Calculations on Cr5 O12 (space group R3̄) (temperature: 300) with Boltzmann equation in r2SCAN+U yield a mean fractional phonon linewidth ⟨Γ/ω⟩ at T = 300 K from r²SCAN+U of 6.6 %.

Calculations on chalcocyanite (copper sulphate) (temperature: 300) with Boltzmann equation in r2SCAN+U yield a mean fractional phonon linewidth ⟨Γ/ω⟩ at T = 300 K from r²SCAN+U of 3.3 % and a proportion of κ_lat due to intermode phonon tunnelling at 300 K (Boltzmann transport, r²SCAN+U) of 18.28 %.

With Boltzmann equation in r2SCAN+U, we obtain for Ni5O8 (space group R-3m) (temperature: 300) a mean fractional phonon linewidth ⟨Γ/ω⟩ at T = 300 K from r²SCAN+U of 0.7 % and a proportion of κ_lat due to intermode phonon tunnelling at 300 K (Boltzmann transport, r²SCAN+U) of 1.09 %.

Calculations on BaV2Si4O12 (space group C2/m) (temperature: 300) with Boltzmann equation in r2SCAN+U yield a mean fractional phonon linewidth ⟨Γ/ω⟩ at T = 300 K from r²SCAN+U of 2.2 % and a proportion of κ_lat due to intermode phonon tunnelling at 300 K (Boltzmann transport, r²SCAN+U) of 12.61 %.

With Boltzmann equation in r2SCAN+U, we obtain for Ni11 O18 (space group C2/m) (temperature: 300) a mean fractional phonon linewidth ⟨Γ/ω⟩ at T = 300 K from r²SCAN+U of 0.6 % and a proportion of κ_lat due to intermode phonon tunnelling at 300 K (Boltzmann transport, r²SCAN+U) of 2.02 %.

Calculations on CaAgNiReO6 (space group P21) (temperature: 300) with Boltzmann equation in r2SCAN+U yield a mean fractional phonon linewidth ⟨Γ/ω⟩ at T = 300 K from r²SCAN+U of 2.6 % and an off-diagonal share of the phonon thermal conductivity at 300 K (Hubbard-corrected r2SCAN) of 13 %.

With Boltzmann equation in r2SCAN+U, we obtain for Li2NiHfO4 (space group P2/c) (temperature: 300) a mean fractional phonon linewidth ⟨Γ/ω⟩ at T = 300 K from r²SCAN+U of 8.1 %.

Calculations on Gd1 La1 O7 Ti2 (space group P2₁) (temperature: 300) with Boltzmann equation in r2SCAN+U yield a mean fractional phonon linewidth ⟨Γ/ω⟩ at T = 300 K from r²SCAN+U of 2.7 % and a proportion of κ_lat due to intermode phonon tunnelling at 300 K (Boltzmann transport, r²SCAN+U) of 24.77 %.

Calculations on Cr3 Cs1 Ni2 O12 Tl1 (space group P2₁3) (temperature: 300) with Boltzmann equation in r2SCAN+U yield a mean fractional phonon linewidth ⟨Γ/ω⟩ at T = 300 K from r²SCAN+U of 9.7 %.

Calculations on O5 Tl1 V2 (space group P2₁/c) (temperature: 300) with Boltzmann equation in r2SCAN+U yield a mean fractional phonon linewidth ⟨Γ/ω⟩ at T = 300 K from r²SCAN+U of 8.5 %.

With Boltzmann equation in r2SCAN+U, we obtain for La2Cu2O5 (space group Pnma) (temperature: 300) a mean fractional phonon linewidth ⟨Γ/ω⟩ at T = 300 K from r²SCAN+U of 4.0 %.

Calculations on Cu3 K1 O4 (space group P4/mmm) (temperature: 300) with Boltzmann equation in r2SCAN+U yield a mean fractional phonon linewidth ⟨Γ/ω⟩ at T = 300 K from r²SCAN+U of 3.8 % and a proportion of κ_lat due to intermode phonon tunnelling at 300 K (Boltzmann transport, r²SCAN+U) of 7.55 %.